{"formula": "InGaAl2P2N2", "sg": "Pm", "xc": "DFT (PBE)", "cell volume per atom [Å^3/atom]": 17}
{"formula": "TaNbTiVO8", "sg": "Cm, No. 8", "xc": "DFT (PBEsol)", "cell volume per atom [Å^3/atom]": 13}
{"formula": "Ti3Co2NiSiGe2", "sg": "Pm, No. 6", "xc": "DFT (PBE)", "cell volume per atom [Å^3/atom]": 14}
{"formula": "AlBN2", "sg": "P3m1, No. 156", "xc": "DFT-LDA", "cell volume per atom [Å^3/atom]": 8}